a layer of atomic H on the ferromagnetic Ni(111) surface (10.5 H atoms/nm²) was studied in rev-vdW-DF2 (remark: this method missed its lab check on pure metals), where its Ē_ads per H atom (½ H₂(g) reference, negative = exothermic) equals -0.55 eV. The band of the bend of NH bonded to two Si (the 3rd highest in wavenumber of 3 such; one mode per cell) at the reacting site after the step N-H* + SiMe3Cl → N-SiMe2Cl* + CH4 on NH₂/NH-terminated β-Si₃N₄(0001) (6.0 NH₂ nm⁻², 6.0 NH nm⁻²) (1.5 nm² surface cell) was studied in rev-vdW-DF2 (remark: not checked against measurements; the product may have lower forms), where its infrared intensity per cell for polarization perpendicular to the surface equals 0.6 km/mol. Rh(CH₃C(O)CHC(CH₂)O)(CO)₂* → Rh(CO)₂* + CH₃C(O)CHC(CH₂)O* on Rh(100) was studied in optB88-vdW//rev-vdW-DF2 (remark: this method puts whole depositions too far uphill), where its ΔE of reaction with adsorbates at infinite separation equals -0.14 eV. Within r²SCAN ΔSCF, a Sn–Ta defect pair (Sn_Hf–Ta_Hf) in monoclinic HfO₂ (charge +1, atom: O with 1 Sn at 2.07 Å, 1 Ta at 2.07 Å and 1 Hf at 2.10 Å, 2.1 Å from the defect) (remark: such values missed their lab check) is found to have an O 1s binding energy shift with respect to the corresponding site in the pristine bulk of 0.52 eV, an O 1s core-level binding energy shift relative to the average over O sites in the perfect crystal of 0.28 eV, an initial-state contribution to the O 1s core-level shift relative to the same site in the perfect crystal of 0.68 eV and a final-state relaxation contribution to the O 1s BE shift from the perfect-lattice value at the same site of -0.16 eV. Within LAK on r²SCAN geometries, an O atom (bonded to 3 Ga; 2.65 Å from the defect) (the lower in coupling of 2 such) at an O vacancy holding one H (charge +1; as H on metal; the missing O was bonded to 3 Ga; nearest metals Ga at 1.9 Å, Ga at 1.9 Å, Ga at 2.2 Å, Ga at 3.2 Å and Ga at 3.4 Å) in amorphous Ga₂O₃ (remark: such values missed their lab check; a learned potential made the glass; the sign means little, as η is near 1) is found to have a nuclear quadrupole coupling constant C_Q of ¹⁷O of -4.25 MHz. Within HSE06 ΔSCF on r²SCAN+rVV10 geometries, a C atom (bonded to 3 H and C; one of 4 alike) of intact adsorbed Si(OEt)4 on amorphous Al2O3 with 7.2 OH per nm² (coverage 0.45 per nm²) (remark: not checked against measurements; one small patch, and a learned potential made the glass; the surface is metastable, as it has a lower form) is found to have a C 1s binding energy shift vs. C bonded to 3 H and C in gas-phase TEOS of 0.08 eV. Within r²SCAN on r²SCAN+rVV10 geometries, an O atom (in CO2; bonded to C) of reacted CO2 (inserted into a surface Si-Si bond) on (NH₂ + H)/Si(100)-(2×1) (one pair per dimer, all NH₂ on one side of the row) (surface concentration Γ = 0.85 nm⁻²) (remark: other products may be lower) is found to have a net Bader charge of the oxygen atom in the ground state of -1.16 e. Au diffusing interstitially in hexagonal La₂O₃ (P3̄m1, no. 164) (path: the lowest for long-range travel within one plane, charge +1) was studied in DFT (PBEsol) (remark: a rival form or path lies close; not checked against measurements), where its ΔP_min, lowest principal value of the transition-state elastic dipole tensor less the orientational average of the ground-state one (P > 0 for expansion) equals -5.9 eV, its middle principal value of the elastic dipole difference between the transition state and the orientational average of the ground state, positive for expansion equals -4.4 eV and its largest principal value of the saddle-point elastic dipole tensor relative to the orientationally averaged ground-state dipole tensor (positive for lattice expansion) equals -0.8 eV. Within DFT (PBEsol), diffusion of Mg along the (112̄1)[11̄00] symmetric tilt GB in hcp Ru (remark: the same calculation in r2SCAN missed its lab check) is found to have a [11̄00] diffusion activation energy, migration plus any defect formation of 3.43 eV, a [112̄6̄] diffusion activation energy, migration plus any defect formation of 3.43 eV, a minimum activation energy over directions, referenced to bulk diffusion of -1.73 eV and a ΔQ + E_seg for the direction of lowest activation energy, with ΔQ = Q_gb − Q_bulk of -2.36 eV. Within r2SCAN meta-GGA, an O vacancy with added 2 H near the interface of SiO2 on the polar faces of 4H-SiC (3.1 Å into the amorphous SiO2 from interface 1, the Si face, (0001), of 4H-SiC against SiO2) (remark: one site in one model; one charge is only metastable; the passivant doesn't stay bonded at the defect; the same calculation in HSE06 missed its lab check) is found to have a (+4/+3) charge transition level above the VBM of 4H-SiC of -0.29 eV, a (+4/+2) charge transition level above the VBM of 4H-SiC of -1.68 eV and a (+3/+2) charge transition level above the VBM of 4H-SiC of -3.06 eV. The reaction H2Se(g) → SeH* + H* (dissociative adsorption; SeH goes to the Ga atom and H to the Sb atom) at two bonded surface atoms (bare Ga and bare Sb) on bare GaSb(110) (1.58 nm² supercell) was studied in transition-state theory on HSE06-D3(BJ)//r²SCAN+rVV10 (remark: r2SCAN+rVV10 missed its lab check on barriers), where its common logarithm of the barrier-crossing frequency per free site, in s⁻¹, from the gas at 1 Torr and 400 °C equals 2.6, its common logarithm of the barrier-crossing frequency per free site, in s⁻¹, from the gas at 1 Torr and 550 °C equals 2.6, its common logarithm of the barrier-crossing frequency per free site, in s⁻¹, from the gas at 1 Torr and 700 °C equals 2.6, its log10 k (s⁻¹) for barrier crossing from the adsorbed state, 400 °C equals 6.4, its log10 k (s⁻¹) for barrier crossing from the adsorbed state, 550 °C equals 7.6 and its log10 k (s⁻¹) for barrier crossing from the adsorbed state, 700 °C equals 8.5. Within rev-vdW-DF2, V/β-Mo₂N(001) (single adatom, clean surface) is found to have a nearest Mo neighbor distance in the transition-state geometry of the most favorable hop of 2.15 Å, a height above the topmost atom of the clean surface at the saddle point of the lowest-barrier hop of 1.23 Å, a Bader charge at the transition state of the lowest-barrier hop of 0.51 e and an abs(μ_spin) on the adatom (Hirshfeld, easiest-hop saddle) of 0.00 Bohr magnetons. 3-atom Sb nucleus on a Co(0001) substrate (most favorable lying-down configuration) was studied in RPBE, where its d_min(Sb-Sb) in the cluster equals 3.09 Å, its shortest distance to a surface Co atom equals 2.53 Å, its overall charge state of the cluster from Bader charge analysis equals 0.20 e, its total Hirshfeld spin moment of the cluster equals 0.3 Bohr magnetons and its metal–support adhesion energy of the whole cluster, with the free cluster held in its adsorbed shape (positive if bound) equals 5.99 eV. Bi on Ge's site next to C on Ge's site in diamond-cubic Ge (Fd-3m) (at the measured lattice, charge 0, spin 1/2, about C3v symmetry, nucleus: Ge with 4 Ge at 2.45 Å, 10.5 Å from the atom with the most spin, mean of 3 alike) was studied in HSE06 hybrid DFT, where its Voronoi atomic spin population ρ equals 0.008 electrons, its l = 0 projected spin population in the atom's PAW sphere equals 0.002 electrons and its p-orbital spin population in the atom's PAW sphere equals 0.002 electrons. The ligand transfer F* + AlCl(CH3)2 → Cl* + AlF(CH3)2, which hands Cl to a top La atom (originally bonded to 9 F; already with 1 Cl in place of as many F) on LaF₃(0001) surface (1.33 nm² supercell) was studied in RPBE//r²SCAN+rVV10 (remark: r2SCAN+rVV10 missed its lab check on barriers; a higher saddle may lie on the way; a lower path may exist; other bonds change too; the products lie above the transition state; the saddle covers only part of the step; the saddle may be that of another motion), where its energy barrier from the adsorbed state equals 0.19 eV and its energy of the transition state relative to the isolated reactants equals -0.43 eV. Si2H6 adsorbed on Si-terminated TaSi2(10-12) precovered with 7.9 CH3 per nm² (1.53 nm² cell) was studied in rev-vdW-DF2 (remark: this method missed its lab check on clean surfaces; the surface itself rearranges; an adsorbed state may be short-lived; it may split as it lands; the layer has a lower arrangement that the search missed), where its adsorption energy E_ads (negative = bound) equals -0.29 eV. An O vacancy holding one H (charge 0; as H on metal; the missing O was bonded to 2 Ga and 2 Zn; nearest metals Zn at 2.0 Å, Zn at 2.1 Å, Ga at 2.1 Å, Ga at 2.3 Å and Zn at 3.1 Å) in amorphous In-Ga-Zn oxide (In:Ga:Zn = 1:3:6) was studied in r2SCAN meta-GGA (remark: not checked against measurements; a learned potential made the glass; this form is never the stable one in HSE06), where its second-moment width √M_2 of the full In, Ga and H ESR hyperfine envelope equals 54.0 mT, its standard deviation of the full EPR spectrum due to In, Ga and H hyperfine splittings excluding the largest-contributing nucleus equals 11.4 mT and its normalized participation ratio of the spin density (~150-atom cell) equals 0.051. Within r2SCAN meta-GGA, In at the Σ9 (111)/(1̄1̄5)[11̄0] ATGB of fcc Cu (one segregated atom for every 1.00 nm² of boundary) (remark: not checked against measurements) is found to have a solute energy at the most stable free-surface site on either side of the fracture, relative to substitutional solution in bulk Cu (negative = segregates) of -1.29 eV. the gas-phase silylation Sc(Me-amd)3 + SiH4 → Sc(Me-amd)2(SiH3) + HMe-amd (HMe-amd: N,N'-dimethylacetamidine, Me-amd: N,N'-dimethylacetamidinate) was studied in r²SCAN-D4//ωB97X-D3(BJ) (remark: not checked against measurements; the saddle lies below the separated products), where its activation enthalpy ΔH‡ at 298 K for the singlet pathway from isolated reactants equals 80.1 kJ/mol. Within HSE06 hybrid DFT, the V_N + 2H defect close to the interface of Si₃N₄ on the polar faces of Al₀.₂₅Ga₀.₇₅N (1.4 Å inside Al₀.₂₅Ga₀.₇₅N from interface 1, where its (0001) metal face meets Si₃N₄) (remark: one site in one model; its depth differs with its charge; this method missed its lab check) is found to have an isotropic part of the 69Ga hyperfine tensor at the atom with the largest spin, charge state 0 of 1791.4 MHz. CH₄ adsorbed on low-cristobalite SiO₂(101) with a surface NH₂ density of 4.9 nm⁻² (adsorbed as the whole molecule, 0.61 per square nanometre) was studied in RPBE-D3//r²SCAN+rVV10 (remark: not checked against measurements; the surface is metastable, as it has a lower form), where its adsorption energy (negative if bound) equals -0.22 eV. A loss peak (mostly the O-H stretch of hydrogen-bonded OH bonded to two Zn) in the infrared difference spectrum (after less before, reacting groups only, field normal to the surface, 20 cm-1 line width) of the step O-H* + O-SiH2(NEt2)* → (O)2SiH2* + HNEt2 (earlier: SiH2(NEt2)2 binds at O-H and loses NEt2 as HNEt2) on amorphous InGaZnO4 with 6.9 OH per nm² (1.2 nm² cell) was studied in r²SCAN+rVV10 (remark: not checked against measurements; one small patch, and a learned potential made the glass; the product may have lower forms), where its magnitude of the negative IR difference peak per cell, as the intensity of one line of equal height equals 23 km/mol. Within ωB97M-V/SMD//B3LYP-D4, the second transition state in the aqueous cleavage of the Si-Si bond of Si(SiH3)2F-SiH3 (a cluster model of silicon) by HF2⁻ with NH4⁺ (3 further explicit waters, etchant at 1 mol/L, its parts already together, associative path; at this point: Si-Si breaks and 2 H transfers) is found to have a Wiberg bond index (WBI) for the Si-Si bond to the departing group of 0.06, an intrinsic atomic orbital partial charge on the central silicon atom of 1.13 e and an IAO partial charge of the leaving silicon atom of -0.14 e. Within HSE06 hybrid DFT, a Cd–Cd defect pair (Cd_Ga–Cd_Ga) in wurtzite GaN (charge -1, spin 1/2, about Cs symmetry, nucleus: Ga with 4 N at 1.89 to 1.95 Å, 1.89 Å from the atom with the most spin, mean of 2 alike) is found to have a nuclear quadrupole coupling constant (NQCC) of gallium-69 of 8.14 MHz, a η of 0.89, a Voronoi atomic spin population ρ of -0.005 electrons, a l = 0 projected spin population in the atom's PAW sphere of -0.005 electrons, a p-orbital spin population in the atom's PAW sphere of -0.010 electrons and a d-projected spin magnetization within the atom's PAW sphere of 0.008 electrons.